DFT results

With RPBE on rescaled r²SCAN geometries, we obtain for hexagonal Ti (P6₃/mmc) (remark: not checked against measurements) a bulk ballistic conductance per area at 300 K (along [2-1-10]) of 0.620 ×10¹⁵ S/m².
Calculations on HfN (Fm-3m) with PBEsol + non-self-consistent spin-orbit coupling on rescaled r²SCAN geometries (remark: not checked against measurements) yield a bulk ballistic conductance per area at 300 K (along [1-10]) of 1.15 ×10¹⁵ S/m².
With r²SCAN on rescaled PBEsol geometries, we obtain for Ni (Fm-3m) (remark: not checked against measurements) a bulk ballistic conductance per area at 300 K (along [1-21]) of 1.68 ×10¹⁵ S/m².
With DFT-r2SCAN, we obtain for Al3Ir (P63/mmc) (remark: not checked against measurements) a bulk ballistic conductance per area at 300 K (along [0001]) of 0.333 ×10¹⁵ S/m².
With RPBE on rescaled r²SCAN geometries, we obtain for hexagonal Si₂V (P6₂22) (remark: not checked against measurements) a bulk ballistic conductance per area at 300 K (along [11-2-3]) of 0.448 ×10¹⁵ S/m².
Calculations on tetragonal SiTa₂ (I4/mcm) with PBEsol on rescaled r²SCAN geometries (remark: not checked against measurements) yield a bulk ballistic conductance per area at 300 K (along [010]) of 0.395 ×10¹⁵ S/m².
Calculations on trigonal NTa₂ (P-3m1) with RPBE on rescaled r²SCAN geometries (remark: not checked against measurements) yield a bulk ballistic conductance per area at 300 K (along [10-10]) of 0.682 ×10¹⁵ S/m².